Calculated properties

r²SCAN gives the nearest metal to an H on metal at interstitial H (charge -1) in amorphous InGaZnO₄ generated with a cooling rate of 3 K/ps (remark: such values missed their lab check; a learned potential made the glass; some sites include a lasting rearrangement of the glass; most sites probably have a lower form) a mean abs(C_Q) of ⁷¹Ga for 7 sites with Ga as that atom of 14.1 MHz, a lowest absolute value of e²qQ/h (C_Q) for ⁷¹Ga among 7 such sites occupied by gallium of 7.1 MHz, a maximum absolute ⁷¹Ga quadrupolar coupling constant C_Q among 7 sites where that atom is Ga of 26.9 MHz and a 1σ spread of the ⁷¹Ga NQCC (C_Q, absolute value) across 7 Ga-occupied sites of 7.2 MHz.
HSE06 on r2SCAN geometries gives the metal atom (of those within 4 Å) whose 1s level changes most at an O vacancy (charge +2) in amorphous oxide of Ga and Zn in the atomic ratio 5:1 (remark: such values missed their lab check; a learned potential made the glass; some sites include a lasting rearrangement of the glass) a mean abs(C_Q) of ⁷¹Ga for 28 sites with Ga as that atom of 27.5 MHz, a lowest absolute value of e²qQ/h (C_Q) for ⁷¹Ga among 28 such sites occupied by gallium of 10.5 MHz, a maximum absolute ⁷¹Ga quadrupolar coupling constant C_Q among 28 sites where that atom is Ga of 61.6 MHz, a 1σ spread of the ⁷¹Ga NQCC (C_Q, absolute value) across 28 Ga-occupied sites of 12.9 MHz, an average magnitude of ⁷¹Ga C_Q in GaO_4 environments (22 sites) of 27.3 MHz and an average magnitude of ⁷¹Ga C_Q in GaO_5 environments (5 sites) of 21.5 MHz.
LAK on r2SCAN geometries predicts that a metal with a share of the trapped electrons at an O vacancy holding one H (charge -1; with two electrons trapped on metals) in amorphous mixed oxide of indium, gallium and zinc in the atomic proportions 1:1:4 (remark: such values missed their lab check; a learned potential made the glass; some sites may ionize in a larger cell; some sites include a lasting rearrangement of the glass; most sites are probably less stable than at charge +1) has a mean abs(C_Q) of ⁷¹Ga for 7 sites with Ga as that atom of 23.3 MHz, a lowest absolute value of e²qQ/h (C_Q) for ⁷¹Ga among 7 such sites occupied by gallium of 18.5 MHz, a maximum absolute ⁷¹Ga quadrupolar coupling constant C_Q among 7 sites where that atom is Ga of 30.9 MHz and a 1σ spread of the ⁷¹Ga NQCC (C_Q, absolute value) across 7 Ga-occupied sites of 4.7 MHz.